Calculated properties

Within r2SCAN + T-matrix and Boltzmann transport, Cr on Ga's site in ZnInGaO4 in R3m (ordered model, charge +1, 2 unpaired electrons, no free-carrier scattering, 1e20 defects/cm³) (remark: this method missed its lab check on dopants that give free carriers; leaves out scattering by the defect's spin or reorientation; the real, disordered material conducts heat much less well) is found to have a ⟨τph-def⁻¹⟩ at 1.5 THz (mass difference only) of 0.035 ns⁻¹.